TaSbO5 [P-1] / r2SCAN / formation enthalpy: -2.27 eV per atom